When Ag4Al2Mg (R-3m) is calculated with WC (remark: doubtful: it includes the strain energy of another functional's geometry), the E_f is -0.09 eV/atom.
When a neutral Si-on-Mn antisite defect (Si(Mn)) (site 2 of 2) in MnNa2Se4Si (P-4) (supercell of 32 atoms) is calculated with SCAN, the calculated largest spacing between adjacent energy levels near the Fermi level is 1.144 eV and the calculated E_LUMO − E_HOMO is 1.144 eV.
When Y-site La (La(Y)) (next to 1 C, 2 P and 3 S) in CP3S4Y8 (R-3m) (1 out of 16) is calculated with PBEsol, the substitution energy is 0.35 eV.
We ran r²SCAN on Sn substituting for Al in SrScPd2Al (I-4m2) (1 in 5) and found that its density of states N(E) averaged over approximately E_F ± 0.4 eV is 0.677 states/eV per atom.
We ran r²SCAN on the (110) surface plane of Au2GaSb (I-42d) (d_slab = 8.0 Å) (remark: doubtful: it includes the strain energy of another functional's geometry) and found that its surface energy σ is 0.46 J/m2.
We ran PET-OMat-S (machine-learned potential) on a neutral H interstitial defect (H(i)) in Co4NbRh (F-43m) (24 atoms per supercell, pure elements as reference) and found that its E_form is 0.21 eV.
We ran r2SCAN+rVV10 on a neutral Sn-on-Au antisite defect (Sn(Au)) in AuCuSn (F-43m) (supercell of 24 atoms) and found that its density of states N(E) averaged over approximately E_F ± 0.4 eV is 0.350 states/eV per atom.
When the (110) surface of CaYIr (F-43m) (16.6 Å film) is calculated with vdW-DF-cx (remark: doubtful: the gap is so narrow that the bands may be crossed or inverted), the calculated direct band gap is 0.045 eV.
We ran r²SCAN on Mg3Pd2RuSn3 (P-62m) and found that its a is 7.594 Å and its c lattice constant is 3.337 Å.
When Br3I3IrLi2 (P1) is calculated with r2SCAN+D3(BJ) (remark: doubtful: the cells may be in different spin or electronic states, so their differences needn't come from the stated change), the density of states N(E) averaged over approximately E_F ± 0.4 eV is 0.594 states/eV per atom and the ΔE_mix vs. P-31m Li2IrBr6 and P-31m Li2IrI6 is -0.339 meV per atom.
We ran HSE06 on the (101) surface of KMnCl3 (P4/mbm) (8.1 Å film) (remark: not the ground state) and found that its surface energy σ is 0.13 J/m2.
We ran mBEEF on Si13C (Imm2) and found that its E_f is 0.09 eV/atom.
When the (110) surface plane of GeN2Sr (I-42d) (d_slab = 4.0 Å) is calculated with TASK, the E_vac − E_VBM is 3.45 eV.
We ran r2SCAN+D3(BJ) on Pt-site Sb (Sb(Pt)) (site 2 of 2) in Pt2Se10Ta2Zr (P3m1) (1 out of 6) and found that its a is 3.641 Å, its c lattice constant is 30.04 Å, its mean dopant–neighbour distance over the 6 closest atoms is 2.683 Å and its lattice volume change on a per-atom basis is 1.314 %.
We ran r²SCAN on Al-site Hg (Hg(Al)) (site 2 of 2) in Al2As2In3Sb3 (Cm) (1 out of 6) and found that its a is 7.584 Å, its lattice parameter b is 4.381 Å, its c lattice constant is 18.39 Å, its mean dopant–neighbour distance over the 4 closest atoms is 2.769 Å and its lattice volume change on a per-atom basis is 0.381 %.
When AgGaSc (P-62m) is calculated with r2SCAN+D3(BJ), the E_f is -0.45 eV/atom.
We ran HISS on a (111)-cut slab of Ir3Rh (≈9 Å thick, Rh → Fe substitution at the outermost Rh sites) and found that its calculated band gap is 0.00 eV.
We ran HSE06 on the (100) surface plane of C5Hf4Nb (I4/m) (d_slab = 7.2 Å) (remark: doubtful: it includes the strain energy of another functional's geometry) and found that its surface energy σ is 2.62 J/m2.
When a neutral Zn vacancy in ZnAl2SeTe3 (P1) (35-atom cell, from the pure elements) is calculated with r²SCAN, the E_form is 2.60 eV.
When a 2D sheet of HfSe8TaTi2 (Cm) (2-layer) is calculated with r2SCAN+D3(BJ), the average nearest-neighbor distance is 2.564 Å, the thickness d from the bottommost to the topmost atom is 9.367 Å and the avg. interlayer spacing is 6.156 Å.
We ran r2SCAN+D3(BJ) on In5ScTi4 (P4/mmm) and found that its volume is 19.2 Å^3/atom.
When AlLaZn (Imm2) is calculated with r2SCAN+D4, the volume is 22.8 Å^3/atom.
When Mg-site Al (Al(Mg)) in BaMg2Si2 (I4/mmm) (1 out of 10) is calculated with r²SCAN, the density of states N(E) averaged over approximately E_F ± 0.4 eV is 0.294 states/eV per atom.
We ran BEEF-vdW on a neutral Cd-on-Sn antisite defect (Cd(Sn)) in Cd3O12Sn3W (R3) (supercell of 38 atoms) and found that its net μ_spin per cell is 2 μB and its largest local spin magnetic moment μ_spin is 0.326 μB.
When a neutral S-on-Cd antisite (site 5 of 6) in Cd8S7Se (Pmm2) (32-atom cell, from the pure elements) is calculated with vdW-DF-cx (remark: doubtful: it includes the strain energy of another functional's geometry), the E_form is 2.84 eV.
When the (001) surface plane of SbTeTi (Immm) (d_slab = 12.9 Å) is calculated with HSE06 (remark: doubtful: it includes the strain energy of another functional's geometry), the surface energy σ is 1.52 J/m2.
We ran r2SCAN+SOC on PbS6Ta3 (P6_3/mcm) and found that its density of states N(E) averaged over approximately E_F ± 0.4 eV is 0.297 states/eV per atom.
We ran HSE06 on CuHgF5 (P-1) and found that its calculated E_LUMO − E_HOMO is 2.195 eV and its largest local spin magnetic moment μ_spin is 1.191 μB.
When NbSSe7W3 (Pm) is calculated with HSE06, the density of states N(E) averaged over approximately E_F ± 0.4 eV is 0.273 states/eV per atom.
We ran PBEsol on the (010) surface plane of N4RuTiZr2 (P2_1/m) (d_slab = 4.8 Å) and found that its calculated band gap is 0.00 eV.
We ran r2SCAN+SOC on the (010) surface of TaPd2 (Immm) (9.6 Å film) and found that its density of states N(E) averaged over approximately E_F ± 0.2 eV is 0.728 states/eV per atom.
We ran BEEF-vdW on Pb6S2SeTe3 (C2) (remark: doubtful) and found that its electron effective mass m* is 0.16 m0.